Simulation summary

GGA-PBEsol gives monoclinic La₁₀PN (P2/m) a mean first-shell distance ⟨R⟩ for the La site of 3.592 Å.

r2SCAN meta-GGA gives monoclinic La₂PdSn₃ (Cm) a mean first-shell distance ⟨R⟩ for the La site of 3.555 Å.